DFT results

Li3SnC2 [Imm2], at 4 GPa by PBE -> lattice constant a 3.939 Å, lattice constant b 5.438 Å, lattice constant c 17.05 Å, density 2.975 g/cm³, mean distance to the nearest neighbour 1.913 Å, shortest distance from Li to its first shell of neighbours 2.028 Å
Fe2Co3Pd3 [No. 99] by LAK -> calculated band gap 0.00 eV
ScAlGaN3 [No. 156] by HSE06 -> calculated band gap 2.54 eV
Ba3SmV2O8 [Amm2] by PBE+U -> volume 14.9 Å³ per atom
CrTi5ZrN7 [No. 107], +1.2% shear strain between [001] and [100] by r2SCAN -> magnetic moment 0.17 μB per atom
antifluorite Be2C by PBEsol -> bulk modulus 206 GPa
In2AlN2As [No. 6] by PBEsol -> density of states within about 0.4 eV of the Fermi level 0.117 states/eV per atom
MnFePd3Co3 [No. 10], +4.5% biaxial strain in the (010) plane by PET-OMat-S (machine-learned potential) -> energy relative to the unstrained cell 14.12 meV/atom, mean in-plane stress, positive in tension 3.436 GPa